MgZn₂S₂Se (space group I4̄m2), (100) facet, 8.0 Å film
functional: HSE06@PBE
calculated minimum direct band gap: 3.309 eV

YNaOS (space group P3m1), (112̄0) facet, 8.5 Å film
functional: DFT-PBE
calculated minimum direct band gap: 2.987 eV